First-principles data

We ran GGA-PBEsol on a neutral Si self-interstitial in triclinic Ge11Si3 (#1) (42-atom cell) and found that its largest shift of a host atom is 0.234 Å.